Computed values

Zr3Se4S2, nanosheet by PBEsol → ionization potential 5.77 eV
WSeTe, nanosheet by MS2 (remark: doubtful) → ionization potential 5.41 eV
GeSnSe4, sheet, +0.8% biaxial strain in its plane by PBE → ionization potential 5.89 eV
Ga4TeSeS2, nanosheet by BLYP (remark: doubtful) → ionization potential 5.78 eV
HfZr2S6, nanosheet, in-plane uniaxial ε = +3%, ⊥ shortest lattice translation by PBEsol → ionization potential 6.33 eV
W3Se5S, nanosheet by revPBE (remark: doubtful) → ionization potential 4.99 eV
SnBrI, nanosheet, at the lattice parameters of PbBrI by HSE06@PBE (remark: doubtful) → ionization potential 6.71 eV
SnZnO2, nanosheet by r²SCAN (remark: doubtful) → ionization potential 6.33 eV
bismuth telluride, nanosheet by HSE06 → ionization potential 5.72 eV
molybdenum disulfide, nanosheet, both in-plane lattice constants changed by +2.4% by HSE06@PBE → ionization potential 5.96 eV
Bi3SbTe6, nanosheet by LDA → ionization potential 5.41 eV
SnPt2S6, nanosheet by r²SCAN → ionization potential 6.70 eV
hafnium diselenide, nanosheet, in-plane uniaxial ε = +2.4%, ⊥ shortest lattice translation by HSE06@PBE → ionization potential 5.82 eV
aluminum monosulfide, nanosheet, at the lattice parameters of GaS by PBEsol → ionization potential 6.16 eV
indium(III) chloride, nanosheet by PBE → ionization potential 8.20 eV
HfTiS2Se2, nanosheet, both in-plane lattice constants changed by +1.6% by optB86b-vdW → ionization potential 5.88 eV
Sn3S2Se4, nanosheet by LDA (remark: doubtful) → ionization potential 6.15 eV
Sc2SeTe2, nanosheet by PBEsol → ionization potential 4.80 eV
SnGeSSe, nanosheet by HSEsol (remark: doubtful) → ionization potential 4.91 eV
WMoSe4, sheet, -0.8% biaxial strain in its plane by r²SCAN → ionization potential 5.39 eV
SnBiGaSe4, nanosheet, at the lattice parameters of SnBiSbSe4 by PBE (remark: doubtful) → ionization potential 5.52 eV
GaSb3SeTe5, nanosheet by LDA (remark: doubtful) → ionization potential 5.05 eV
GaSe, sheet, +1.6% biaxial strain in its plane by LAK → ionization potential 5.99 eV
WMoS3Se, nanosheet, in-plane uniaxial ε = +1.6%, ⊥ shortest lattice translation by LDA (remark: doubtful) → ionization potential 6.08 eV
In3SbTe6, nanosheet by PBEsol (remark: doubtful) → ionization potential 5.22 eV
TiSnS4, nanosheet by HSE06 → ionization potential 6.99 eV
BiSb3Se4Te2, nanosheet, both in-plane lattice constants changed by -0.8% by PBE → ionization potential 5.55 eV
SnSSe, nanosheet, both in-plane lattice constants changed by +3% by r2SCAN+D3(BJ) (remark: doubtful) → ionization potential 6.67 eV
WSTe, nanosheet, both in-plane lattice constants changed by -1% by PBE (remark: doubtful) → ionization potential 4.34 eV
GeSSe, nanosheet by PBEsol (remark: doubtful) → ionization potential 5.91 eV
GeBi2Se2Te2, nanosheet by SCAN (remark: doubtful) → ionization potential 5.95 eV
BiSbTe3, nanosheet by PBE → ionization potential 5.12 eV